Calculated properties

At the HSE level, I on As's site in InAl3As4 (P-43m) (an ordered alloy) shows a nearest-neighbour I–Al distance, charge state +2 of 2.85 Å, a magnitude of the I displacement from its lattice site for defect charge +2 of 0.02 Å, a nearest-neighbour I–Al distance, charge state 0 of 2.80 Å and a magnitude of the I displacement from its lattice site for defect charge 0 of 0.21 Å.